Computed values

When a single palladium adatom at the B-type step edge, with its triangular microfacet, on aluminum (111) is calculated with transition-state theory on PBEsol with r2SCAN+rVV10's prefactor (remark: the same calculation in r2SCAN+rVV10 missed its lab check on barriers; the adatom is metastable, as it's lower once it enters or rearranges the surface; the prefactor is assumed, and may be tenfold off; only a scale, as the barrier is under 3 kT), the exchange-mediated step-descent rate per path, 25 °C is 5.7e+11 s⁻¹, the exchange-mediated step-descent rate per path, 100 °C is 7.2e+11 s⁻¹, the exchange-mediated step-descent rate per path, 250 °C is 9.4e+11 s⁻¹ and the exchange-mediated step-descent rate per path, 400 °C is 1.1e+12 s⁻¹.
When a W atom (bonded to 1 O at 2.17 Å and 10 W at 2.71 to 3.22 Å; bonded to the added O; 2.2 Å into the electrode from the electrode's outer plane) at interstitial O (2.5 Å into the electrode from the electrode's outer plane) in a stack of monoclinic HfO2(010) between W(110) electrodes is calculated with LAK ΔSCF on r2SCAN geometries (remark: atoms' shifts narrowly missed their lab check; one small model of the interface), the W 4f CLS vs. the same atom with the defect absent is 0.35 eV.
When gaseous GaCl(NH2)2 (name: diamidochlorogallium) is calculated with binary-encounter-Bethe (BEB) theory on G0W0 levels//ωB97X-D3(BJ) (remark: not checked against measurements), the total electron-impact ionization cross section Q_ion(70 eV) is 11.6 Å², the total electron-impact ionization cross section Q_ion(100 eV) is 11.4 Å², the total electron-impact ionization cross section Q_ion(200 eV) is 9.36 Å², the total electron-impact ionization cross section Q_ion(500 eV) is 5.80 Å² and the total electron-impact ionization cross section Q_ion(1000 eV) is 3.63 Å².
When Cl at an interstitial site (Cl_i) in trimolybdenum silicide (Mo3Si) [Pm-3n] (other low-energy Cl position, 1 Si + 3 Mo coordination, distance to nearest ideal Si site 1.39 Å) is calculated with RPBE on rescaled r2SCAN geometries (remark: not checked against measurements), the energy above the r2SCAN ground-state configuration (Cl coordinated by 1 Si and 3 Mo, ZPE not included) is 0.07 eV.
We ran ωB97X-D3(BJ) on the transition state of the gas-phase ligand metathesis of HfCl4 with SiF4 yielding HfCl3F and SiClF3 (on the S = 0 spin surface) and found that its breaking Hf–Cl bond length is 2.51 Å, its Mayer bond order of the breaking Hf–Cl bond is 0.63, its breaking Si–F bond length is 1.75 Å, its Mayer bond order of the breaking Si–F bond is 0.72, its length of the forming Hf–F bond is 2.17 Å and its forming-bond Hf-F Mayer BO is 0.37.
We ran r2SCAN on HSE06 geometries on a Cu–Na defect pair (CuZn–NaZn) in zinc oxide (ZnO) (q = -1, S = 1/2, approximate Cs symmetry) and found that its combined contribution of all copper atoms to the net spin magnetisation is 0.68 electrons, its combined contribution of all sodium atoms to the net spin magnetisation is 0.00 electrons, its combined contribution of all oxygen atoms to the net spin magnetisation is 0.30 electrons and its combined contribution of all zinc atoms to the net spin magnetisation is 0.02 electrons.
When the gas-phase reaction ScBr3 + CH3SH → Sc(CH3S)Br2 + HBr is calculated with CCSD(T)//ωB97X-D3(BJ) (remark: the same calculation in ωB97M-V missed its lab check on transition metals' reaction enthalpies), the ΔH of reaction at 298 K is 70.3 kJ/mol.
When antipolar Pbca-Hf0.75Zr0.25O2 with 3.12% of the host cations replaced by germanium (fully relaxed, single Hf23Zr8GeO64 SQS) is calculated with DFT (r2SCAN) (remark: not checked against measurements), the energy above the polar orthorhombic phase (Pca2_1) is -0.4 meV per formula unit.
When I/Ru(0001) with 5.3 I atoms nm⁻² adsorbed on the originally clean surface (0.76 nm² supercell) is calculated with r2SCAN+rVV10, the back-bond scission count per cell is 0.
We ran r2SCAN+rVV10 on the band of the bend of OH bonded to Hf (mixed with the motion of the slab's own bonds; torsion of OH bonded to Si; one mode per cell) at the reacting site before the step Hf-O-H* + ZnEt2 → Hf-O-ZnEt* + C2H6 (earlier: HfCl4 binds at O-H and loses Cl as HCl, then H2O replaces the grafted group's Cl with OH, releasing HCl (three times)) on (101) surface of α-cristobalite SiO2 with 4.9 Q³ silanols/nm² (1.6 nm² surface cell) (remark: less sure, as it couples to atoms that were held) and found that its proportion of the band due to the named motion is 41 %.
We ran TASK on r2SCAN+rVV10 geometries on 2H-MoS2:Tc (P63/mmc, [Tc] = 7.7×10²⁰ cm⁻³, 4.17% of Mo sites) (no SOC, bulk layered, periodic neutral dopants at the undoped r2SCAN+rVV10 lattice constants, mm2 site) (remark: not checked against measurements; another form is close in energy, and other methods may prefer it; other states lie between the host-like edges; the band edge that is followed isn't the host's outermost in this method) and found that its calculated doping-induced band gap change between the host-like band edges is 0.037 eV.
We ran optB86b-vdW on r2SCAN geometries on diffusion of interstitial In in rhodium silicide (RhSi) [Pnma] (lattice constants ordered as b < a < c) (remark: not checked against measurements) and found that its E_m along [010] is 2.05 eV, its migration energy for three-dimensional diffusion is 2.12 eV and its dissolution energy of In at the rate-limiting saddle point (reference: bulk indium) is 5.71 eV.
We ran DFT (LDA) on ZrO2 (polar orthorhombic Pca2₁) doped with Eu on 6.25% of the cation sublattice and charge-balanced by vacancies on 1.56% of O sites (fully relaxed, single Zr30Eu2O63 SQS) (remark: not checked against measurements) and found that its one third of the trace of the optical dielectric tensor is 5.41.
When Be on Sn's site in rutile SnO2 [P42/mnm] (charge -2, Be relaxed off the site) is calculated with DFT-PBEsol, the shortest Be–O distance among the neighbors of Be and of its initial site is 1.63 Å, the radial force constant for the shortest Be–O contact (counting O atoms neighbouring Be or its unrelaxed site) is 6.1 eV/Å², the beryllium–oxygen separation (2nd–3rd closest O atoms neighbouring Be or its initial position) is 1.67 Å, the k_stretch(Be–O) for the 2nd–3rd nearest O neighbouring Be or its starting site is 4.1 eV/Å², the interatomic distance between Be and the 4th through 5th closest of the oxygen atoms adjacent to it or to its unrelaxed position is 2.53 Å and the Be–O stretching force constant for the 4th to 5th nearest O among the neighbors of Be and of its initial site is -1.9 eV/Å².
We ran RPBE//rev-vdW-DF2 on O-precovered Rh(111) (10.2 O per nm²) with adsorbed RhH(CO)4 (supercell area of 1.57 nm²) (remark: the same calculation in rev-vdW-DF2 missed its lab check on clean surfaces; it may split as it lands) and found that its chemisorption or physisorption energy (negative if bound) is 0.51 eV.
We ran LAK on r2SCAN geometries on an O atom (bonded to 2 In and 1 Ga; 3.82 Å from the defect) at interstitial H (charge -1; as a hydroxyl; nearest metals Ga at 2.5 Å, In at 2.5 Å, In at 2.9 Å, In at 2.9 Å and Ga at 2.9 Å) in amorphous In-Ga oxide (In:Ga = 2:1) (remark: such values missed their lab check; a learned potential made the glass; metals trap two of the electrons, and in HSE06 such forms are almost never as stable as charge +1; includes a lasting rearrangement of the glass) and found that its ¹⁷O quadrupole coupling constant (C_Q) is 4.78 MHz.